Calculated properties

Calculations on SnLa3 (211) in Pm-3m with r2SCAN meta-GGA yield a workfunction of 2.86 eV. Calculations on calcite-type VBO3 in R-3c with r²SCAN+U yield a shear modulus of elasticity of 96 GPa and an elastic modulus (E) of 250 GPa. Calculations on PrSc11Al12N24 in Pm with HSE06 hybrid DFT yield a volume of 12.4 Å³/atom. With r²SCAN with the RPA's correction, we obtain for the neutral oxygen vacancy in perovskite PdLaO3 a RPA-corrected oxygen vacancy formation energy of 1.50 eV. Calculations on BiSbO4 in Pnna with r2SCAN meta-GGA yield a shear modulus of elasticity of 56.8 GPa and an elastic modulus (E) of 148 GPa. With r2SCAN meta-GGA, we obtain for CaNaAsO4 in Cmcm a theoretical density of 3.51 g/cm^3, an E_compound − E_competing phases of 23 meV atom⁻¹ and an E_coh of 4.76 eV atom⁻¹. With r2SCAN meta-GGA, we obtain for α-Al2ZnS4 a theoretical density of 3.27 g/cm^3, an E_compound − E_competing phases of -27 meV atom⁻¹ and an E_coh of 4.12 eV atom⁻¹. Experiment gives it a density of 3.3 g/cm³ (spinel, experimental density). With r²SCAN+U, we obtain for Hf2CrO6 in P-1 a calculated bandgap of 0.28 eV. With DFT-LDA, we obtain for the (01-12) surface of Na6PdSn2 in R-3m a specific surface energy of 0.40 J/m². Calculations on AgZnGaS3 in C2221 with HSE06 hybrid DFT yield a calculated lowest direct bandgap of 2.40 eV, a calculated band-gap energy (incl. SOC) of 2.39 eV, a theoretical density of 4.45 g/cm^3 and an E_compound − E_competing phases of 13 meV atom⁻¹. Calculations on YAsO3 in R3m with r2SCAN meta-GGA yield a theoretical density of 4.05 g/cm^3, an E_compound − E_competing phases of 77 meV atom⁻¹ and an E_coh of 5.69 eV atom⁻¹. With r²SCAN+rVV10, we obtain for ZnCuYAs2 in P3m1 an elongation ratio of the Wulff shape of 1.05 and a particle sphericity from the Wulff construction of 0.85. Calculations on Ta2TiB4 (112) in Immm with r2SCAN meta-GGA yield a ΔE_ads of undissociated H2 at the r²SCAN level of -0.49 eV. Calculations on Ag9Cu11 (20-1) in Cm with the study of adsorption in HSE06+D4 (starting from r²SCAN's structures) (remark: on one of two sides that nearly tie) yield a ΔE_S* (HSE06+D4) of -1.53 eV. Calculations on Rh2Y2Si in Immm with r2SCAN meta-GGA yield an E_f of -0.97 eV atom⁻¹. Calculations on IrLa2Ge2 in C2/m with r2SCAN meta-GGA yield a compression modulus of 78 GPa. Calculations on Zn5Rb2Sb4 in Cmcm with r2SCAN meta-GGA yield a compression modulus of 38 GPa. With r²SCAN+rVV10, we obtain for Bi2Sr3Te2S4 (0001) in R-3m an IP of 5.90 eV. With r²SCAN+rVV10, we obtain for SnCoLu in Pnma a maximum magnetic moment on an individual atom of 1.46 μB, a saturation magnetisation μ_0M_s of 0.00 T, a Fermi-level spin polarization magnitude of 0.00 % and a ferromagnetic stabilization energy relative to the lowest competing magnetic order of -64 meV per magnetic atom. With r2SCAN meta-GGA, we obtain for Re5Y12C15 in P-62m an elongation ratio of the Wulff shape of 1, a Wulff shape flatness of 1.26, a Wulff area fraction of the main facet family of 52 %, a weighted surface energy of the Wulff shape of 1.585 J/m², a formation energy at a particle size of 5 nm of -0.297 eV atom⁻¹ and a particle sphericity from the Wulff construction of 0.89. With r2SCAN meta-GGA, we obtain for Y2S3 in Fddd a theoretical density of 3.49 g/cm^3, an E_compound − E_competing phases of 14 meV atom⁻¹ and an E_coh of 5.82 eV atom⁻¹. In the lab, Y2S3 (P21/m) shows a cohesive energy of 5.91 eV per atom (heats of formation). In the lab, Y2S3 (δ, P21/m) shows a density of 3.87 g/cm³. Calculations on the neutral barium vacancy in Ba3SiO5 in I4/mcm (Ba-rich regime) with r²SCAN+rVV10 yield an E_form of 6.91 eV. With r²SCAN+rVV10, we obtain for α-Pt2Si (101) a workfunction of 5.01 eV. When Pt2Si (I4/mmm) is measured, the work function is 5.6 eV. With HSE06 hybrid DFT, we obtain for La3GaO6 in Cmc21 a calculated lowest direct bandgap of 5.62 eV. With r2SCAN meta-GGA, we obtain for the (001) surface of CoIn16Si15O48 in P312 a specific surface energy of 1.00 J/m². Calculations on Mg4HgS5 in Cmc21 with r2SCAN meta-GGA yield a conduction-band effective mass of 0.36 m₀. Calculations on In4Ag4La3 in Immm with r2SCAN meta-GGA yield a volume of 25.6 Å³/atom. Calculations on Nb2Cu3O8 in P-1 with r2SCAN meta-GGA (remark: the magnetic order is undecided) yield a net spin moment of 0.08 μ_B/atom. Calculations on VLa3O6 (131) in Cmc21 with r²SCAN+U+rVV10 yield a specific surface energy of 1.10 J/m². With r2SCAN meta-GGA, we obtain for Y5Si3 (10-12) in P63/mcm a workfunction of 3.42 eV. In the lab, Y5Si3 (P63/mcm) shows a work function of 3.5 eV. Calculations on TiCaGeO5 in C2/c with r2SCAN meta-GGA yield an E_f of -2.86 eV atom⁻¹. Calculations on Pd2Mn in Pnma with r2SCAN meta-GGA yield a shear modulus of elasticity of 61 GPa and an elastic modulus (E) of 161 GPa.